{"formula": "clean Ru(0001) compared with amorphous SiO₂ with an OH density of 4.1 nm⁻²", "case": "initial uptake of pentakis(dimethylamido)tantalum after the inhibitor acetylacetone (enol) (100 Pa; a layer with a one-molecule gap in each cell wherever it stays), p_precursor = 10 Pa", "xc": "transition-state theory on rev-vdW-DF2//r2SCAN+rVV10 (no better than guessing on published processes)", "remark": "this method missed its lab check on sticking probabilities; first steps on ideal surfaces, not a film's selectivity; one patch of a glass that a learned potential made; the slab has a lower form; this approach missed its lab check on selectivity", "lg of the substrate-to-substrate uptake rate ratio, Ru(0001) divided by SiO₂, T = 150 °C": -5.6, "lg of the substrate-to-substrate uptake rate ratio, Ru(0001) divided by SiO₂, T = 250 °C": -6.6, "lg of the substrate-to-substrate uptake rate ratio, Ru(0001) divided by SiO₂, T = 350 °C": -7.2}